Calculated properties

DFT-PBEsol predicts that BiAg₄ (No. 12) has a bulk modulus B of 94 GPa.